DFT results

MS2 run on Al6WNb [P4/mmm, #123], neutral Nb-site vacancy (V_{Nb}), 32-atom supercell, elemental reference states (remark: doubtful: it includes the strain energy of another functional's geometry) finished: energy of formation = 2.40 eV
r2SCAN+D4 run on AlGa2Sb3 [P3m1, #156], neutral Sb-site vacancy (V_{Sb}) (site 2 of 6), 36-atom supercell, elemental reference states (remark: doubtful: it includes the strain energy of another functional's geometry) finished: energy of formation = 3.52 eV
PBE run on Cd4S3Se [P3m1, #156], neutral Cu in an interstitial position (Cu_{i}), 32-atom supercell, elemental reference states (remark: doubtful: it includes the strain energy of another functional's geometry) finished: energy of formation = 2.00 eV
MACE-MPA-0+D3(BJ) (machine-learned potential) run on InGaAl2O6 [R3], neutral Ga interstitial, 40-atom cell, from the pure elements finished: energy of formation = 5.52 eV
r²SCAN run on zinc blende SiGe, neutral Ge on the Si site (Ge_{Si}), 32-atom simulation cell, Si-rich chemical potentials (remark: doubtful: it includes the strain energy of another functional's geometry) finished: energy of formation = -0.08 eV
PBE+D3 run on wurtzite GaN [P63mc], neutral N interstitial, 36-atom cell, N-rich (remark: doubtful: it includes the strain energy of another functional's geometry) finished: energy of formation = 4.71 eV
PBEsol run on hcp palladium [P6_3/mmc, #194], neutral C in an interstitial position (C_{i}), 36-atom supercell, elemental reference states finished: energy of formation = 0.28 eV
WC run on Fe4InAgO8 [I-4m2, #119], neutral interstitial O (O_{i}), 28-atom supercell, elemental reference states (remark: doubtful: it includes the strain energy of another functional's geometry) finished: energy of formation = -0.20 eV
AM05 run on MoW7 [P-4m2, #115], neutral Mo-site vacancy (V_{Mo}), 32-atom simulation cell, Mo-rich chemical potentials (remark: doubtful: it includes the strain energy of another functional's geometry) finished: energy of formation = 4.21 eV
PBEsol run on V3NbO8 [Cmmm, #65], neutral vanadium-site vacancy (v_{V}) (site 2 of 2), 24-atom supercell, elemental reference states finished: energy of formation = 4.60 eV
PBE+D3(BJ) run on nevskite (bismuth monoselenide), neutral Bi-site vacancy (V_{Bi}) (site 2 of 3), 36-atom simulation cell, Bi-rich chemical potentials finished: energy of formation = 1.76 eV
PET-OMAD-S (machine-learned potential) run on InSc2 [P6_3/mmc, #194], neutral In-site vacancy (V_{In}), 36-atom simulation cell, Sc-rich chemical potentials finished: energy of formation = 1.14 eV
vdW-DF-cx run on InScYN3 [I4mm, #107], neutral N-site vacancy (V_{N}) (next to 1 In, 4 Sc and 1 Y), 30-atom supercell, elemental reference states (remark: doubtful: it includes the strain energy of another functional's geometry) finished: energy of formation = 3.18 eV
PBE run on Li2RhGa [F-43m], neutral Li vacancy (next to 4 Li and 4 Rh), 32-atom cell, from the pure elements (remark: doubtful: it includes the strain energy of another functional's geometry) finished: energy of formation = 0.92 eV
PBEsol run on Ge2Si3 [Cm, #8], neutral Ge-site vacancy (V_{Ge}) (next to 4 Ge), 30-atom simulation cell, Si-rich chemical potentials finished: energy of formation = 2.70 eV
PET-OMat-S (machine-learned potential) run on iron [I4/mmm, #139], neutral B in an interstitial position (B_{i}), 32-atom supercell, elemental reference states (remark: doubtful) finished: energy of formation = 0.83 eV